First-principles data

## the reaction Ru(dmbd)* → Ru(CH3C(CH)C(CH2)CH3)* + H* on Ru(0001), dmbd: 2,3-dimethylbutadiene
harmonic transition-state theory on optB88-vdW//rev-vdW-DF2 results
remark: the same calculation in rev-vdW-DF2 missed its lab check on barriers
log10 of the rate constant of the forward reaction in s⁻¹ at 200 °C: 7.8
log10 of the rate constant of the forward reaction in s⁻¹ at 300 °C: 8.5
log10 of the rate constant of the forward reaction in s⁻¹ at 400 °C: 9.0
log10(k_rev/s⁻¹) at 300 °C, per site at unit coverages: 7.9

## CCCHO* fragmentation step giving HCO* + C2* on an Mo(110) slab
harmonic transition-state theory on rev-vdW-DF2 results
remark: this method missed its lab check on barriers
log10 of the rate constant of the forward reaction in s⁻¹ at 200 °C: 5.1
log10 of the rate constant of the forward reaction in s⁻¹ at 300 °C: 6.6
log10 of the rate constant of the forward reaction in s⁻¹ at 400 °C: 7.7
log10(k_rev/s⁻¹) at 300 °C, per site at unit coverages: 1.7